La5Mg (C2/m, no. 12) was studied in r²SCAN, where its magnetic moment equals 0.00 μB per atom.
Zr3Mo3BP2 (P-62m, no. 189) was studied in r²SCAN, where its magnetic moment equals 0.00 μB per atom.
Within r²SCAN, Li2Ca2(CO3)3 (P1) is found to have a magnetic moment of 0.00 μB per atom.
Within r²SCAN, BaHoNi2O5 (P4/mmm) (remark: 4f moments left out) is found to have a magnetic moment of 0.00 μB per atom.
ScCoP (Pnma, no. 62) was studied in r²SCAN, where its magnetic moment equals 0.29 μB per atom.
Within HSE, Sr2BiSbO6 (R-3) is found to have a magnetic moment of 0.00 μB per atom.
Within r²SCAN+rVV10, matlockite-type barium fluoroiodide is found to have a magnetic moment of 0.00 μB per atom.
Within r²SCAN+rVV10, NaPbP (P63mc) is found to have a magnetic moment of 0.00 μB per atom.
BaMgBiSb (P4/nmm, no. 129) was studied in r²SCAN+rVV10, where its magnetic moment equals 0.00 μB per atom.
Cs2Li5P2 (P-3m1) was studied in r²SCAN, where its magnetic moment equals 0.00 μB per atom.
Within r²SCAN, NaLiPdS2 (Imm2) is found to have a magnetic moment of 0.00 μB per atom.
Li4ZnAl (P3m1, no. 156) was studied in r²SCAN, where its magnetic moment equals 0.00 μB per atom.
LiMgIrAl (P4/nmm) was studied in r²SCAN, where its magnetic moment equals 0.00 μB per atom.
Within r²SCAN+rVV10, Zr2I3Cl (Pmn21) is found to have a magnetic moment of 0.00 μB per atom.
Within r²SCAN+U+rVV10, Ba3NiO4 (Immm, no. 71) is found to have a magnetic moment of 0.00 μB per atom.
Li5VOF5 (P4/mmm, no. 123) was studied in HSE, where its magnetic moment equals 0.00 μB per atom.
Within r²SCAN, Ba3N4 (C2, no. 5) is found to have a magnetic moment of 0.05 μB per atom.
Cs3Ta(O2)4 (cesium tetraperoxotantalate) (I-42m, no. 121) was studied in r²SCAN, where its magnetic moment equals 0.00 μB per atom.
Within rev-vdW-DF2, MgBeBr4 (C2/m, no. 12) is found to have a magnetic moment of 0.00 μB per atom.
Within optB86b-vdW, Ta2BSe2 (P-3m1, no. 164) is found to have a magnetic moment of 0.00 μB per atom.
Within r²SCAN, HgMo6S8 (R-3) is found to have a magnetic moment of 0.00 μB per atom.
Within r²SCAN, Li3TbBi2 (P-3m1) (remark: 4f moments left out) is found to have a magnetic moment of 0.00 μB per atom.
NaIrS2 (P63/mmc) was studied in r²SCAN+rVV10, where its magnetic moment equals 0.00 μB per atom.
Within r²SCAN+rVV10, Y3ThIrI5 (Cm) is found to have a magnetic moment of 0.10 μB per atom.
RbVO2F2 (Amm2, no. 38) was studied in r²SCAN, where its magnetic moment equals 0.00 μB per atom.
Within r²SCAN, LaBN2 (R-3m, no. 166) is found to have a magnetic moment of 0.00 μB per atom.
Within r²SCAN+rVV10, BaSnTe2 (R-3m, no. 166) is found to have a magnetic moment of 0.00 μB per atom.
GaThSbO6 (P312) was studied in BEEF-vdW, where its magnetic moment equals 0.00 μB per atom.
Within r²SCAN, TlTaWO6 (Imma, no. 74) is found to have a magnetic moment of 0.00 μB per atom.
Within r²SCAN+D4, HfSeS2 (Pm, no. 6) is found to have a magnetic moment of 0.00 μB per atom.
Na2AuP (Cmcm) was studied in optB86b-vdW, where its magnetic moment equals 0.00 μB per atom.
Within r²SCAN+rVV10, Cs2AgSbI6 (cesium silver antimony iodide) (I4/m, no. 87) is found to have a magnetic moment of 0.00 μB per atom.